Simulation summary

formula; symmetry; system; functional; remark; result
RbNaTa₂O₆; P4/mmm; neutral interstitial H, 30-site supercell, all Δμ = 0 relative to the elemental phases; SevenNet-0 (machine-learned potential); -; formation energy 0.63 eV
Heusler VCo₂Ga(110) surface; -; film thickness 6.0 Å; LDA; doubtful; maximum atom-resolved spin moment 0.001 μB